R3m InGaZnO$_{4}$ with W substituted for 6.25% of the In atoms (7.7×10²⁰ cm⁻³) (crystal with Ga and Zn in separate layers, periodic array of neutral dopants, at the undoped r2SCAN lattice, site symmetry 3m, no spin-orbit coupling) was studied in r2SCAN meta-GGA (remark: not checked against measurements; dopant states pin the Fermi level, so the carrier count is an estimate), where its mean energy of the minority-spin W d level in the conduction band (above the valence band edge) equals 4.49 eV, its bottom of the minority-spin W d level in the conduction band (above the valence band edge) equals 4.15 eV, its top of the minority-spin W d level in the conduction band (above the valence band edge) equals 4.87 eV, its filling of the minority-spin W d level in the conduction band equals 0.0 % and its share on W of the minority-spin W d level in the conduction band equals 52 %.

monoclinic Ga$_{2}$O$_{3}$ (β phase, C2/m) with a substitutional W density of 6.3×10²⁰/cm³ (1.67% of the Ga lattice sites) (neutral dopants periodically arranged on C$_{s}$ sites with 6-fold oxygen coordination, undoped lattice constants from r2SCAN, SOC omitted) was studied in TASK on r2SCAN geometries (remark: not checked against measurements), where its mean energy of the minority-spin W d level in the conduction band (above the valence band edge) equals 7.23 eV, its bottom of the minority-spin W d level in the conduction band (above the valence band edge) equals 6.88 eV, its top of the minority-spin W d level in the conduction band (above the valence band edge) equals 7.58 eV, its filling of the minority-spin W d level in the conduction band equals 0.0 % and its share on W of the minority-spin W d level in the conduction band equals 44 %.